Computed values

reaction Ti(N(CH3)2)3(Cp)* → Ti(N(CH3)2)2(Cp)* + N(CH3)2* on Si-terminated C54-TiSi2(111) precovered with 4.4 I per nm², cell cross-section 1.82 nm^2 / RPBE//rev-vdW-DF2 (remark: the layer rearranges into a higher form than its reference, and a lower one may exist) / apparent activation energy relative to the gas-phase reactant: 2.64 eV
ordered GeSe0.75S0.25 in P-1, #2, W_i, alloy with an ordered atomic arrangement / r²SCAN+rVV10 / nearest-neighbour W–S distance, charge state +4: 2.40 Å / nearest-neighbour W–S distance, charge state +3: 2.40 Å / nearest-neighbour W–S distance, charge state +2: 2.38 Å / nearest-neighbour W–S distance, charge state +1: 2.41 Å / nearest-neighbour W–Ge distance, charge state -2: 2.46 Å / nearest-neighbour W–S distance, charge state -3: 2.37 Å
Zr_i in amorphous HfO2, charge +1, Fermi level at the gap centre, ⟨lowest-energy site⟩ averaged over the simulation cells / r²SCAN+rVV10 on r²SCAN geometries (remark: not checked against measurements; a learned potential made the glass; charge or spin leaves the guest in some cells) / E_sol (ref. bulk Zr): -0.90 eV / insertion energy relative to an isolated Zr atom: -6.85 eV
reaction Ti(CH3)2Cp2(g) + 17 AlH(CH3)2(g) → Al3Ti(s) + 2 AlCp(g) + 12 Al(CH3)3(g) + 17/2 H2(g) / RPBE//rev-vdW-DF2 (remark: this method missed its lab check, putting depositions too far uphill) / reaction energy (electronic): -6.05 eV / reaction Gibbs energy at 200 °C with all gaseous species at partial pressures of 1 bar: -7.15 eV / reaction Gibbs energy at 300 °C with all gaseous species at partial pressures of 1 bar: -7.43 eV / reaction Gibbs energy at 400 °C with all gaseous species at partial pressures of 1 bar: -7.70 eV
a-GaZnO (Ga:Zn = 5:1), O atom (bonded to 3 Ga; 2.60 Å from the defect) (the higher in coupling of 2 such) at an O vacancy with one H 2.4 Å away (charge -1; as H on metal; the missing O was bonded to 2 Ga and 1 Zn; the metals nearest to the vacant site are Ga at 1.5 Å, Zn at 1.7 Å, Ga at 2.1 Å, Ga at 2.6 Å and Ga at 2.9 Å) / r2SCAN (remark: such values missed their lab check; a learned potential made the glass; metals trap two of the electrons) / ¹⁷O NMR quadrupolar coupling parameter C_Q: 6.30 MHz / quadrupolar asymmetry parameter ηQ: 0.38
monoclinic gallium sesquioxide, Be_Ga–S_O pair, charge +1, on the Ga site with 4 O at 1.84 to 1.87 Å and the O site with 3 Ga at 1.84 to 1.94 Å, atom: Be with 3 O at 1.60 to 1.65 Å and 1 S at 2.14 Å, part of the defect / r²SCAN ΔSCF (remark: such values missed their lab check, which had only other elements) / Be 1s core-level shift with respect to Be_Ga in the -1 charge state: 0.46 eV
ZnO (zinc monoxide) in P6_3mc, #186, Sn_Zn at the perfect basal screw dislocation, Burgers vector 1/3⟨11-20⟩, line along ⟨11-20⟩, core structure: shuffle set, in the middle of a six-membered ring, one defect per 12.9 Å of line / r2SCAN (remark: this method missed its lab check in Si; the core shifts or is rebuilt, so it depends on the defects' spacing) / defect–dislocation binding energy at EF = EV + 0.01 eV, positive for attraction: 0.42 eV / defect–dislocation binding energy at EF = EV + 1.19 eV, positive for attraction: 0.42 eV
CH3CH(CH2)CH3(a) → CH3C(CH2)CH3(a) + H(a) on the Al-terminated (100) face of NiAl / RPBE//rev-vdW-DF2 (remark: the barrier may be too low, as DFT didn't follow the whole path) / transition-state energy relative to the adsorbed reactant: 0.82 eV
a-InZnO (In:Zn = 2:1), O atom (bonded to 3 In and 1 Zn at 2.08 to 2.27 Å), melt-quench model no. 5, without defects / r2SCAN (remark: such values missed their lab check; a learned potential made the glass) / ¹⁷O NMR quadrupolar coupling parameter C_Q: 1.81 MHz / quadrupolar asymmetry parameter ηQ: 0.69
layered hexagonal (held flat) Al0.75Sc0.25N with O on 6.25% of the anion sites and compensating vacancies on 2.08% of the cation sites, clamped to the wurtzite phase's (0001) plane at -1% biaxial strain, one quasi-random Al35Sc12N45O3 cell / r²SCAN+rVV10 (remark: the same calculation in HSE06 missed its lab check) / calculated VBM–CBM gap (counting any defect levels): 2.27 eV
cubic yttrium sesquioxide in Ia-3, #206, N_O–Si_Y pair, charge -1, spin 1/2, on the Y site with 6 O at a mean 2.28 Å, about C1 symmetry, nucleus: Y with 6 O at 2.19 to 2.62 Å, with the most spin / r²SCAN on HSE06 geometries (remark: this charge is never the stable one) / spin density integrated over the atom's Voronoi cell: 0.231 electrons
a-InZnO (In:Zn = 1:1), In atom (bonded to 6 O; to 5 O without the defect; 2.89 Å from the defect) at interstitial H (charge +1; as a hydroxyl; nearest metals In at 2.6 Å, In at 2.7 Å, In at 2.7 Å, In at 2.8 Å and In at 2.9 Å) / r2SCAN (remark: such values missed their lab check, which had only other elements; a learned potential made the glass; the sign means little, as η is near 1) / ¹¹⁵In nuclear quadrupole coupling constant (C_Q): -172 MHz / quadrupolar asymmetry parameter ηQ: 0.94
ordered Ga0.5Al0.5Sb in P-4m2, #115, F_Sb, alloy with an ordered atomic arrangement / DD-RSH-CAM (remark: this charge state isn't settled) / nearest-neighbour F–Al distance, charge state +2: 1.88 Å / off-center displacement of F (charge state +2): 1.13 Å / nearest-neighbour F–Al distance, charge state 0: 1.87 Å / off-center displacement of F (charge state 0): 1.42 Å / nearest-neighbour F–Al distance, charge state -2: 1.78 Å / off-center displacement of F (charge state -2): 1.39 Å
pristine GaAs(110), surface Ga atom (bonded to 3 As, and to C of the adsorbate; 0.3 Å below the adsorbate-free surface's top heavy atom) beside intact adsorbed hexafluorobutadiene, θ = 0.74 nm⁻² / r²SCAN+rVV10 / shortest Ga–As bond length: 2.43 Å / longest Ga–As bond: 2.49 Å / Ga(surface)-C(adsorbate) bond distance: 2.05 Å
t-HfO2 (space group P42/nmc) with 3.12% Mg on cation sites, 1.56% compensating V_O and 3.12% uncompensated V_O, each per O site, fully relaxed Hf31MgO61 supercell, one special quasi-random structure / r2SCAN (remark: the same calculation in r2SCAN+rVV10 missed its lab check; the tetragonal cell is distorted, and is tetragonal only on average; the cell is held, and may deform if free; linear only in small fields; functionals disagree widely; the atoms moved further after the cell was relaxed, which leaves some stress) / mean static k value at fixed strain: 43.6 / lowest principal static dielectric constant at constant strain: 19.1 / intermediate principal clamped static permittivity ε^S: 36.7 / largest principal static relative permittivity ε^S: 74.9
reaction Ta(NH2)(Cp)* + H* → Ta(NH2)* + CpH* on N-terminated ε-TaN(10-11) / rev-vdW-DF2 (remark: this method puts whole depositions too far uphill) / ΔE of reaction with adsorbates at infinite separation: 1.35 eV
α-In2Se3-type monolayer In2SSe2 (S-In-Se-In-Se, bottom to top), fixed-lattice homogeneous reversal starting from fourfold metal below and sixfold above, s the path length over all atoms, polar form whose fourfold metal lies below / r²SCAN+rVV10 (remark: not checked against measurements) / out-of-plane offset of the central anion from the metals' mean height, positive upward, at s = 2.63 Å: -0.02 Å / out-of-plane offset of the central anion from the metals' mean height, positive upward, at s = 3.04 Å: -0.12 Å / out-of-plane offset of the central anion from the metals' mean height, positive upward, at s = 3.43 Å: -0.21 Å / out-of-plane offset of the central anion from the metals' mean height, positive upward, at s = 3.81 Å: -0.29 Å / out-of-plane offset of the central anion from the metals' mean height, positive upward, at s = 4.2 Å: -0.35 Å / out-of-plane offset of the central anion from the metals' mean height, positive upward, at s = 4.58 Å: -0.38 Å
gas-phase dissociation TePh2⁻ → TePh⁻ + Ph / ωB97M-V//ωB97X-D3(BJ) (remark: not checked against measurements; the ion is at best metastable) / D(0 K): 0.57 eV
single-layer h-BN, reaction H2O → OH* + H* (dissociative adsorption), slab area 1.35 nm² per cell / HSE06-D3(BJ)//r²SCAN+rVV10 / calculated E_gap (thin slab, incl. surface states, before reaction): 6.08 eV / E_HOMO − E_vac of the slab before the reaction step: -7.01 eV / slab LUMO energy relative to vacuum before the reaction step: -0.93 eV / calculated HOMO–LUMO gap of the thin slab at the TS (including surface states): 5.70 eV / calculated thin-slab band gap including surface states with the products adsorbed: 5.43 eV
Si(100)-(2×1), with one Br on each dimer atom, one impact of a neutral 25 eV Kr atom, incident along the normal, on a line that passes 0.93 Å from Br 2.1 Å above the top and 0.70 Å from Si at the top, slab at 0 K / r²SCAN molecular dynamics (remark: not checked against measurements; a longer run might end differently; one trajectory, not a mean) / final number of broken substrate bonds: 0.00
Si2N2O on Si(001), O atom (bonded to 2 Si at 1.58 to 1.61 Å with an angle of 147°; 3.0 Å from the defect's centre; 2.6 Å into the amorphous Si2N2O from the interface) at a Si dangling bond (backed by two N and one O) with added F (charge 0; 3.2 Å into the amorphous Si2N2O from the interface) in a stack / PBEsol ΔSCF on HSE06 geometries (remark: atoms' shifts narrowly missed their lab check; one small model of the interface) / EB − ⟨EB⟩ for O 1s (average taken inside the amorphous Si2N2O without the defect): -0.12 eV / initial-state (IS) core-level shift ΔEIS of O 1s, with the mean binding energy inside the defect-free amorphous Si2N2O taken as zero: -0.12 eV / core-hole screening part of the oxygen 1s XPS peak shift from the mean position inside the defect-free amorphous Si2N2O layer: 0.00 eV
reaction of HF with TaO(OH)2–OTaO(OH)2 (model compound for Ta2O5) that cleaves the Ta–O linkage in aqueous solution, 1 M etchant, 2 more waters treated explicitly, bond from the metal to the incoming group forms first / PBE0-D3(BJ)/SMD//B3LYP-D4 (remark: this method missed its lab check; the change with temperature is unreliable; the vibrations don't confirm a saddle; the metal has fewer neighbors than in many solids, so may react far more easily than its film; the metal may hold too few waters; ωB97M-V's barriers on metals are below measured ones; forms with a further bridge, which can be much lower, were left out) / log10(k_Eyring/s⁻¹) per bond at 80 °C with 1 mol/L etchant: 3.6
gaseous SeMe(NiPr2), name: (diisopropylamido)(methyl)selenium / CCSD(T)//ωB97X-D3(BJ) (remark: not checked against measurements) / ionization energy without geometry relaxation: 7.87 eV / adiabatic electron affinity (anion is a weakly bound complex of fragments): 0.19 eV / E(neutral) − E(anion) at the optimised anion geometry (weakly bound fragments): 2.16 eV
a-InGaO (In:Ga = 3:1), Ga atom (bonded to 4 O; 2.73 Å from the defect) at interstitial H (charge -1; as a hydroxyl; nearest metals Ga at 2.7 Å, Ga at 2.7 Å, In at 2.8 Å, In at 2.8 Å and Ga at 3.2 Å) / HSE06 on r²SCAN geometries (remark: such values missed their lab check; a learned potential made the glass; metals trap two of the electrons, and in HSE06 such forms are almost never as stable as charge +1; includes a lasting rearrangement of the glass) / C_Q(⁷¹Ga): -13.1 MHz